Computed values

Task: estimate the ωB97M-V/C-PCM//B3LYP-D4 result for the aqueous oxidation of the Ge-Ge bond of Ge(OH)2-Ge on an edge of a ten-atom cage cut from germanium and capped with H, as on a (100) face (a cluster model of germanium) by H2O2 (3 additional explicit water molecules, 1 M etchant, stepwise oxidation, alternative to the lowest pathway found) (remark: this method missed its lab check; ωB97M-V's barriers for Ge and SiGe are far above those from measured etch rates).
Answer: Gibbs free energy barrier at 25 °C (largest rise from the reactants or any preceding minimum) 142.1 kJ mol⁻¹